Re2PdO8 (C2221) by G0W0@r2SCAN → offset of the lowest direct bandgap above the fundamental bandgap in one-shot GW before excitonic corrections 0.00 eV
W2K2O7 (P21/c) by G0W0@r2SCAN → offset of the lowest direct bandgap above the fundamental bandgap in one-shot GW before excitonic corrections 0.69 eV
GeIrSe (P21/c) by G0W0@r2SCAN → offset of the lowest direct bandgap above the fundamental bandgap in one-shot GW before excitonic corrections 0.29 eV
GaLaGeO5 (Pbam) by G0W0@r2SCAN → offset of the lowest direct bandgap above the fundamental bandgap in one-shot GW before excitonic corrections 0.18 eV
NbHfBaKO6 (F-43m) by G0W0@r2SCAN → offset of the lowest direct bandgap above the fundamental bandgap in one-shot GW before excitonic corrections 0.00 eV
AlLaN2 (P21/c) by G0W0@r2SCAN → offset of the lowest direct bandgap above the fundamental bandgap in one-shot GW before excitonic corrections 0.13 eV
TiCdO3 (Pnma) by G0W0@r2SCAN → offset of the lowest direct bandgap above the fundamental bandgap in one-shot GW before excitonic corrections 0.00 eV
NiAs2S4 (P21/c) by G0W0@r2SCAN → offset of the lowest direct bandgap above the fundamental bandgap in one-shot GW before excitonic corrections 0.17 eV